Computed values

crystal; space group; case; functional; remark; result
ordered Mg0.5Cd0.5S; Cm; -; r²SCAN; -; ΔEf -1.22 eV per atom
B3 Co1 Fe1 Ni1; Cm; neutral vacancy on the Ni sublattice (site 2 of 2), 36 atoms per supercell; N12; -; "D(E) averaged from about 0.4 eV below to about 0.4 eV above EF 0.513 states/eV per atom; near-EF spin polarization -6.53 %; net magnetic moment of the simulation cell (spin only) 4.526 μ_B; maximum site-projected spin moment 1.006 μ_B"
CsAu2P; Cmcm; (110) surface, 8.7 Å film; BLYP; -; valence band maximum below the vacuum level 3.07 eV
P2 Se4 Zr5; C2/m; Hf-on-Zr substitution (site 1 of 3), 1 out of 15; r²SCAN+D3(BJ); -; substitution energy E_sub 0.58 eV
Mg5 Zr4; I4/mmm; (101) surface, 7.6 Å thick film; r²SCAN; -; D(E) averaged from about 0.2 eV below to about 0.2 eV above EF 1.000 states/eV per atom
Co1 Ge1 Zr1; P4/nmm; (001) surface, 19.2 Å thick film; r²SCAN; -; D(E) averaged from about 0.2 eV below to about 0.2 eV above EF 0.707 states/eV per atom
Ga3AlN4; R3m; (11-20) surface, 4.7 Å film; HSE06; -; "average nearest-neighbor distance 1.847 Å; slab thickness between the outermost nuclei 3.261 Å; shortest interatomic distance 1.784 Å"
IrGa2O6; -; (010) film, about 10 Å thick (on the ordered crystal's own axes), with S for the outermost O; HSE06; doubtful; valence band maximum below the vacuum level 6.67 eV
Hf1 Sb1 Y1; P4/nmm; (001) surface, 8.1 Å thick film; PBEsol; -; γ_surf 0.98 J m⁻²
Hg1 I2; -; neutral vacancy on the Hg sublattice in a sheet, 24 atoms per supercell; LDA; doubtful; electron affinity 4.91 eV
Ca1 Ga2 Pt1; Cmcm; (001) surface, 10.4 Å thick film; r²SCAN; -; work function Φ 4.13 eV
Ga3 Ge1 Ta4 V4; P2/m; -; r²SCAN+SOC; -; volume per atom 15.1 A^3/atom
Ga2 In4 Se3 Te3; Cm; -; r²SCAN+D4; -; "theoretical widest gap in the density of states around EF 0.666 eV; theoretical HOMO-LUMO energy gap ΔEHL 0.666 eV"
Co3 Fe2 Ni2; -; slab cut parallel to the (100) plane, approximately 8 Å thick, indexed in the unit cell of the ordered structure; PBEsol+DMFT; -; "maximum PM-phase persistent d-shell moment 2.766 μ_B; maximum short-time (τ = 0) d-shell moment 2.901 μ_B"
simple hexagonal graphite (C); -; neutral H interstitial, 72 atoms per supercell; SCAN; -; "net magnetic moment of the simulation cell (spin only) 1 μ_B; maximum site-projected spin moment 0.373 μ_B"
Al3 Cu1 La2; P63/mmc; neutral vacancy on the Al sublattice, 36-atom cell, chemical potentials of the pure elements; r²SCAN; -; defect formation energy 1.85 eV
Co3 Mo1 Si5; I-4m2; neutral Mo antisite on the Si site (site 3 of 3), 36-atom cell, chemical potentials of the pure elements; optPBE-vdW; doubtful: it includes the strain energy of another functional's geometry; defect formation energy 1.33 eV
Ca3TaN3; Cmcm; (001) surface, 5.1 Å film; N12; -; electron affinity 1.72 eV
Al1 Rb1 S2; Ama2; neutral vacancy on the Al sublattice, 48 atoms per supercell; PBEsol; -; "net magnetic moment of the simulation cell (spin only) 1 μ_B; maximum site-projected spin moment 0.151 μ_B"
Sr2TaNb4O9; P4/mmm; Se substituting for O (next to 2 Ta), 1 in 18; HSE03; -; D(E) averaged from about 0.4 eV below to about 0.4 eV above EF 0.162 states/eV per atom
Au2 Mg1 O4; C2/c; neutral Au antisite on the Mg site, 28-atom cell, chemical potentials of the pure elements; SevenNet-l3i5+D3(BJ) (machine-learned potential); -; defect formation energy 6.32 eV
Cu2 Mn1 Pt1; I4/mmm; Ga-on-Cu substitution, with 10% gallium; r²SCAN; -; "length of lattice vector a 3.756 Å; c-axis length 7.570 Å; ⟨dNN⟩ (dopant site, 12-fold coordination) 2.682 Å; relative change in mean atomic volume 0.868 %"
Sr4ZnIn3; P4/mmm; (110) surface, 13.9 Å film; PBEsol; -; γ_surf 0.58 J m⁻²
Sc2FePt; P4/mmm; (110) surface, 11.2 Å film; mBEEF; -; work function Φ 3.71 eV